When the reaction Co(acac)* → Co* + acac* on Co/Si-terminated CoSi(100) (acac: acetylacetonate) is calculated with rev-vdW-DF2 (remark: this method missed its lab check; the saddle has no imaginary mode on a rigid slab; the barrier may be too low, as DFT didn't follow the whole path; a much lower path may exist), the barrier height from the adsorbed reactant to the transition state is 1.53 eV.
We ran HSE06 on Cr on Si's site in β-Si3N4 in P63/m (charge -2, spin 2, about Cs symmetry) and found that its spin population summed over all Cr atoms is 3.50 electrons, its spin population summed over all N atoms is 0.33 electrons and its spin population summed over all Si atoms is 0.17 electrons.
When an adlayer of NO on W(110) (1.14 nm² cell) is calculated with rev-vdW-DF2 (remark: a forced packing, past saturation), the work function at a coverage of 18.4 per nm² is 6.64 eV and the average Bader charge per adsorbate at a coverage of 18.4 nm⁻² is -0.55 e.
We ran DD-PBE0 on HSE06 geometries on a vacancy on the zirconium sublattice (V_Zr) in monoclinic zirconium oxide (charge -1, spin 1/2, about C1 symmetry, nucleus: Zr with 7 O at 2.04 to 2.39 Å, 3.34 Å from the atom with the most spin) (remark: the state is in doubt) and found that its quadrupolar coupling constant of ⁹¹Zr is -43.4 MHz and its Voronoi spin population of the atom is -0.001 electrons.